{"formula": "low-cristobalite SiO2(101) carrying 4.9 surface-bound OCH3 species per nm²", "case": "reaction OMe* + HfCl4 → Cl* + HfCl3(OMe), A = 1.63 nm², P = 10 Pa", "xc": "transition-state theory on ωB97M-V//r²SCAN+rVV10", "remark": "r2SCAN+rVV10 missed its lab check on sticking probabilities", "Arrhenius activation energy of the reaction from the adsorbed state (250 °C) [eV]": 1.40, "log10 of the rate constant of the reaction from the adsorbed state in s⁻¹ (250 °C)": -2.2, "log10 of the reverse rate constant in s⁻¹ (250 °C)": 9.2, "log10 of the reaction probability per collision (250 °C)": -8.5}
{"formula": "amorphous HfO2 with 6.7 OH per nm²", "case": "reaction O-H* + Mo(NMe2)4 → O-Mo(NMe2)3* + HNMe2 (Mo(NMe2)4 = tetrakis(dimethylamido)molybdenum), 1.19 nm² cell, gas at 10 Pa", "xc": "transition-state theory on rev-vdW-DF2//r²SCAN+rVV10", "remark": "this method missed its lab check on sticking probabilities; a spin crossing wasn't calculated; a structure isn't fully relaxed; its electronic state is in doubt; one patch of a glass that a learned potential made; the path was followed in a higher electronic state", "Arrhenius activation energy of the reaction from the adsorbed state (250 °C) [eV]": 0.09, "log10 of the rate constant of the reaction from the adsorbed state in s⁻¹ (250 °C)": 12.3}
{"formula": "clean W(110) surface", "case": "reaction Hf(MeCp)2Me2 → C14H19Hf* + H* (by C-H scission; Hf(MeCp)2Me2 = dimethylbis(methylcyclopentadienyl)hafnium) at a full inhibitor layer of bis(dimethylamino)dimethylsilane (bound by SiMe2(NMe2)2 → SiC4H12N* + C2H6N*; 1.3 per nm²), A = 1.48 nm², P = 10 Pa", "xc": "transition-state theory on optB88-vdW//r²SCAN+rVV10", "remark": "not checked against measurements; the inhibitors move aside, over an unknown barrier; with estimated vibrations", "Arrhenius activation energy of the reaction from the adsorbed state (250 °C) [eV]": 1.28, "log10 of the rate constant of the reaction from the adsorbed state in s⁻¹ (250 °C)": -1.0, "log10 of the reverse rate constant in s⁻¹ (250 °C)": 6.6, "log10 of the reaction probability per collision (250 °C)": -12.4}
{"formula": "TiN(111) ending in a complete oxygen layer at the would-be nitrogen sites, with every third O atom bonded to H", "case": "reaction O-H* + Hf(NMe2)4 → O-Hf(NMe2)3* + HNMe2 (Hf(NMe2)4 = tetrakis(dimethylamido)hafnium) at a full inhibitor layer of 3-hexyne (bound by hexyne + H* → C6H11*; 3.1 per nm²), A = 1.62 nm², P = 10 Pa", "xc": "transition-state theory on rev-vdW-DF2//r²SCAN+rVV10", "remark": "not checked against measurements; from a constrained structure, not a true saddle; with estimated vibrations", "Arrhenius activation energy of the reaction from the adsorbed state (250 °C) [eV]": 6.01, "log10 of the rate constant of the reaction from the adsorbed state in s⁻¹ (250 °C)": -48.0, "log10 of the reaction probability per collision (250 °C)": -62.3}